{"formula": "C15 ZrFe2", "sg": "Fd-3m", "xc": "DFT-HSE06", "net magnetic moment μ [Bohr magnetons per atom]": 1.33, "experimental value": "saturation moment per atom = 1.07 μB (C15)"}